formula & space group & theory & remark & formation enthalpy [eV per atom] \\
\hline
ThSi2-type YSi$_2$ & - & r²SCAN-L & doubtful: it includes the strain energy of another functional's geometry & -0.50 \\
Ti$_4$C$_3$Ge MAX phase & - & DFT (PBEsol) & - & -0.94 \\
Mg2Pt5As2 & P4/mmm & DFT (PBEsol) & - & -0.46 \\
La$_2$MgN$_2$ & I4/mmm & hybrid DFT (HSE06) & doubtful: it includes the strain energy of another functional's geometry & -1.04 \\
Pd$_4$Ca$_3$Sr & P4/mmm & hybrid DFT (HSE06) & doubtful: it includes the strain energy of another functional's geometry & -0.71 \\
MnRuIrGe & F-43m & PET-OMat-S (machine-learned potential) & - & -0.25 \\
Ag$_2$CaSrAs$_2$ & P$\bar{3}$m1 & r²SCAN+rVV10 & - & -0.89 \\
InAgPdHf & F$\bar{4}$3m & PET-OMAD-S (machine-learned potential) & - & -0.41 \\